{"compound": "YScAl2N4", "space_group": "P2/m", "method": "PBEsol", "remark": "doubtful: it includes the strain energy of another functional's geometry", "E_f [eV atom⁻¹]": -1.48}